crystal & case & theory & remark & result \\
\hline
InGaZnO$_4$ in a low-density amorphous state at 5.53 g/cm³ & In atom (bonded to 5 O at 2.01 to 2.35 Å), defect-free, quenched sample 2 & r²SCAN with semicore states & such values missed their lab check, which had only other elements; a learned potential made the glass & QCC C_Q for In-115 -393 MHz \\
Y-doped monoclinic ZrO$_2$ (P21/c) with Y on 6.25% of cation sites and charge-compensating vacancies on 1.56% of O sites & clamped to the polar phase's (001) plane at -3% biaxial strain, in its own lowest orientation, one quasi-random Zr30Y2O63 cell & HSE06 on r²SCAN+rVV10 geometries & not checked against measurements & theoretical band gap E$_g$ (counting any defect levels) 5.13 eV \\
Hf(CH$_3$NCH$_2$)(N(CH$_3$)$_2$) on the Hf/N-terminated HfN(100) surface & - & rev-vdW-DF2 & the program warned about an electronic state & net QTAIM charge on the adsorbate -0.50 e; work function change upon adsorption at one adsorbate per 1.03 nm² 0.31 eV; highest-frequency harmonic mode of the adsorbate 2993 cm-1 \\
Mo (110), bare & full inhibitor layer of acetylacetone (enol) (bound by Hacac → C5H7O2* + ½ H2), 1.54 nm² cell, 3.3 molecules per nm² & r²SCAN+rVV10 & this form may be reached only by further steps & widest opening diameter with the most weakly bound molecule removed 2.8 Å; A$_{vdW}$/A$_{surface}$, with A$_{vdW}$ the area covered by the molecules' van der Waals spheres 0.97; diameter of the largest pinhole in the layer 0.9 Å; mean vertical distance from the surface to the molecules' topmost atoms 4.3 Å \\